Calculated properties

When alpha′-AlH3 is calculated with r2SCAN meta-GGA, the electron density of states mass is 1.6 m_e, the effective density of conduction states at 300 K is 4.9e+19 per cm³, the distance to the next conduction band is 1.26 eV, the hole mass is 1.1 m_e, the hole density of states mass is 1.4 m_e and the effective density of valence states at 300 K is 4.2e+19 per cm³.

When MoNi6Sb (Pmm2, orthorhombic) is calculated with r2SCAN meta-GGA, the resistivity times mean free path along worst axis is 19.2 ×10⁻¹⁶ Ω m².

We ran r2SCAN meta-GGA on Sr5Au2Ga (I4/mcm, tetragonal) and found that its resistivity times mean free path along worst axis is 40.8 ×10⁻¹⁶ Ω m² and its spin polarisation of current is 13 %.

When PrPd2Si (Pnma, orthorhombic) is calculated with r2SCAN meta-GGA, the mean Bader basin volume (Pr) is 19.4 Å³, the mean Bader basin volume (Pd) is 20.0 Å³ and the mean Bader basin volume (Si) is 15.7 Å³.